At the HISS level, the (101) surface of LaAgF4 (space group P4/mmm) (6.6 Å film) shows a CBM depth below vacuum of 2.4 eV.
At the HISS level, Br_Se in a sheet of SnZnSSe (x_Br = 11.1%) (remark: doubtful) shows a CBM depth below vacuum of 4.1 eV.
According to HLE17, orthorhombic AlB₂PAs₂(100) (space group Imm2) (3.5 Å slab) has a CBM depth below vacuum of 4.7 eV.
According to r2SCAN+rVV10, cubic K₂NiF₆(110) (space group Fm3̄m) (5.7 Å slab) has a CBM depth below vacuum of 6.0 eV.
According to r²SCAN, monoclinic CsZnInP₂(010) (space group C2/m) (6.2 Å slab) has a CBM depth below vacuum of 3.6 eV.
At the r²SCAN level, monoclinic In₂GaAlTe₄(100) (space group C2) (7.0 Å slab) shows a CBM depth below vacuum of 3.9 eV.
According to HSE06, orthorhombic ZnP₂(100) (space group Pna2₁) (13.8 Å slab) has a CBM depth below vacuum of 3.2 eV.
At the PBEsol level, monoclinic Cu₂CdIn₂Se₅(010) (space group Cm) (8.3 Å slab) shows a CBM depth below vacuum of 4.4 eV.